Simulation summary

When CaFeNiSi2 (I-4m2) is calculated with PBEsol, the stiffness matrix element C33 is 189.0 GPa, the stiffness matrix element C44 is 89.77 GPa, the Poisson's ratio (Hill) is 0.224, the longitudinal wave speed c_L in a polycrystal is 6.985 km s⁻¹, the v_t (polycrystal) is 4.166 km s⁻¹ and the θ_D from elastic constants is 560.4 K. When TaRhAl2 (P4/mmm) is calculated with PBEsol, the stiffness matrix element C33 is 229.6 GPa, the stiffness matrix element C44 is 131.1 GPa, the Poisson's ratio (Hill) is 0.285, the longitudinal wave speed c_L in a polycrystal is 5.674 km s⁻¹, the v_t (polycrystal) is 3.112 km s⁻¹ and the θ_D from elastic constants is 421.5 K. When Ru5Ir4 (I4/mmm) is calculated with PBEsol, the stiffness matrix element C33 is 611.0 GPa, the stiffness matrix element C44 is 297.1 GPa, the Poisson's ratio (Hill) is 0.227, the longitudinal wave speed c_L in a polycrystal is 6.340 km s⁻¹, the v_t (polycrystal) is 3.770 km s⁻¹ and the θ_D from elastic constants is 520.0 K. When Hf3NbAl2 (P-3m1) is calculated with PBEsol, the stiffness matrix element C33 is 217.4 GPa, the stiffness matrix element C44 is 55.74 GPa, the Poisson's ratio (Hill) is 0.296, the longitudinal wave speed c_L in a polycrystal is 4.543 km s⁻¹, the v_t (polycrystal) is 2.444 km s⁻¹ and the θ_D from elastic constants is 306.4 K. We ran PBEsol on Y3CoAl3Sn2 (P-62m) and found that its stiffness matrix element C33 is 162.2 GPa, its stiffness matrix element C44 is 86.46 GPa, its Poisson's ratio (Hill) is 0.213, its longitudinal wave speed c_L in a polycrystal is 5.392 km s⁻¹, its v_t (polycrystal) is 3.257 km s⁻¹ and its θ_D from elastic constants is 390.0 K. When Ti3TaCu2 (P4/mmm) is calculated with HSE06 (remark: doubtful: this method may have relaxed the cell to another structure than the given one), the stiffness matrix element C33 is 164.2 GPa and the stiffness matrix element C44 is 77.60 GPa. We ran PBEsol on Ba3MgAg2 (P4/mmm) and found that its stiffness matrix element C33 is 31.43 GPa, its stiffness matrix element C44 is 14.03 GPa, its Poisson's ratio (Hill) is 0.285, its longitudinal wave speed c_L in a polycrystal is 2.709 km s⁻¹, its v_t (polycrystal) is 1.486 km s⁻¹ and its θ_D from elastic constants is 151.7 K. When Y4ScSb5 (I4/m) is calculated with PBEsol, the stiffness matrix element C33 is 162.6 GPa, the stiffness matrix element C44 is 22.59 GPa, the Poisson's ratio (Hill) is 0.266, the longitudinal wave speed c_L in a polycrystal is 4.386 km s⁻¹, the v_t (polycrystal) is 2.478 km s⁻¹ and the θ_D from elastic constants is 270.8 K. We ran PBEsol on ordered Cd0.8Hg0.2S0.6Se0.4 (R3m) and found that its stiffness matrix element C33 is 89.12 GPa, its stiffness matrix element C44 is 13.80 GPa, its Poisson's ratio (Hill) is 0.371, its longitudinal wave speed c_L in a polycrystal is 3.714 km s⁻¹, its v_t (polycrystal) is 1.684 km s⁻¹ and its θ_D from elastic constants is 190.1 K. We ran PBEsol on Ba2CaMg3 (P4/mmm) and found that its stiffness matrix element C33 is 30.29 GPa, its stiffness matrix element C44 is 20.01 GPa and its Poisson's ratio (Hill) is 0.238. When HfTi4N4 (I4/m) is calculated with PBEsol, the stiffness matrix element C33 is 464.3 GPa, the stiffness matrix element C44 is 127.6 GPa, the Poisson's ratio (Hill) is 0.254, the longitudinal wave speed c_L in a polycrystal is 7.793 km s⁻¹, the v_t (polycrystal) is 4.477 km s⁻¹ and the θ_D from elastic constants is 670.8 K. When Ti6C2N (P42/mnm) is calculated with PBEsol, the stiffness matrix element C33 is 409.0 GPa, the stiffness matrix element C44 is 113.5 GPa, the Poisson's ratio (Hill) is 0.253, the longitudinal wave speed c_L in a polycrystal is 8.748 km s⁻¹, the v_t (polycrystal) is 5.030 km s⁻¹ and the θ_D from elastic constants is 715.4 K. We ran PBEsol on Ir2Cu3Al3 (P3m1) and found that its stiffness matrix element C33 is 295.4 GPa, its stiffness matrix element C44 is 17.27 GPa, its Poisson's ratio (Hill) is 0.381, its longitudinal wave speed c_L in a polycrystal is 4.785 km s⁻¹, its v_t (polycrystal) is 2.099 km s⁻¹ and its θ_D from elastic constants is 291.7 K. When Sr2CaAu2 (P4/mbm) is calculated with PBEsol, the stiffness matrix element C33 is 51.48 GPa, the stiffness matrix element C44 is 22.49 GPa, the Poisson's ratio (Hill) is 0.315, the longitudinal wave speed c_L in a polycrystal is 3.001 km s⁻¹, the v_t (polycrystal) is 1.559 km s⁻¹ and the θ_D from elastic constants is 168.3 K. We ran PBEsol on RuPt4Pd3 (I4/mmm) and found that its stiffness matrix element C33 is 341.7 GPa, its stiffness matrix element C44 is 113.9 GPa, its Poisson's ratio (Hill) is 0.340, its longitudinal wave speed c_L in a polycrystal is 4.766 km s⁻¹, its v_t (polycrystal) is 2.346 km s⁻¹ and its θ_D from elastic constants is 320.9 K. We ran PBEsol on Sn4SbP2 (R-3m) and found that its stiffness matrix element C33 is 80.71 GPa, its stiffness matrix element C44 is 43.67 GPa, its Poisson's ratio (Hill) is 0.288, its longitudinal wave speed c_L in a polycrystal is 3.851 km s⁻¹, its v_t (polycrystal) is 2.103 km s⁻¹ and its θ_D from elastic constants is 240.3 K. We ran PBEsol on IrPdNi2Si2 (P4mm) and found that its stiffness matrix element C33 is 398.0 GPa, its stiffness matrix element C44 is 87.65 GPa, its Poisson's ratio (Hill) is 0.355, its longitudinal wave speed c_L in a polycrystal is 5.651 km s⁻¹, its v_t (polycrystal) is 2.678 km s⁻¹ and its θ_D from elastic constants is 389.3 K. We ran PBEsol on Zr4RhGe (I422) and found that its stiffness matrix element C33 is 161.9 GPa, its stiffness matrix element C44 is 46.74 GPa, its Poisson's ratio (Hill) is 0.377, its longitudinal wave speed c_L in a polycrystal is 4.847 km s⁻¹, its v_t (polycrystal) is 2.152 km s⁻¹ and its θ_D from elastic constants is 269.9 K. When AsSCl (P3m1) is calculated with rVV10, the stiffness matrix element C33 is 36.10 GPa, the stiffness matrix element C44 is 10.57 GPa and the Poisson's ratio (Hill) is 0.283. We ran PBEsol on SrLaZn2Si2 (P-3m1) and found that its stiffness matrix element C33 is 93.31 GPa, its stiffness matrix element C44 is 43.57 GPa, its Poisson's ratio (Hill) is 0.207, its longitudinal wave speed c_L in a polycrystal is 5.084 km s⁻¹, its v_t (polycrystal) is 3.090 km s⁻¹ and its θ_D from elastic constants is 360.5 K. When ScPd6Sn2 (P-62m) is calculated with PBEsol, the stiffness matrix element C33 is 166.0 GPa, the stiffness matrix element C44 is 43.02 GPa, the Poisson's ratio (Hill) is 0.362, the longitudinal wave speed c_L in a polycrystal is 4.514 km s⁻¹, the v_t (polycrystal) is 2.101 km s⁻¹ and the θ_D from elastic constants is 277.3 K. We ran PBEsol on K2MgSnS4 (I-42m) and found that its stiffness matrix element C33 is 91.30 GPa, its stiffness matrix element C44 is 10.93 GPa, its maximum zone-centre vibrational frequency of the computational cell is 364.3 1/cm, its Poisson's ratio (Hill) is 0.256, its longitudinal wave speed c_L in a polycrystal is 3.977 km s⁻¹ and its v_t (polycrystal) is 2.278 km s⁻¹. When Zr4AuGaN2 (P-6m2) is calculated with PBEsol, the stiffness matrix element C33 is 276.1 GPa, the stiffness matrix element C44 is 66.79 GPa, the Poisson's ratio (Hill) is 0.308, the longitudinal wave speed c_L in a polycrystal is 5.505 km s⁻¹, the v_t (polycrystal) is 2.897 km s⁻¹ and the θ_D from elastic constants is 383.4 K. When Sn2Si7C (R3m) is calculated with PBEsol, the stiffness matrix element C33 is 186.6 GPa, the stiffness matrix element C44 is 41.10 GPa, the Poisson's ratio (Hill) is 0.264, the H_V (empirical estimate) is 7.310 GPa, the longitudinal wave speed c_L in a polycrystal is 6.445 km s⁻¹ and the v_t (polycrystal) is 3.651 km s⁻¹.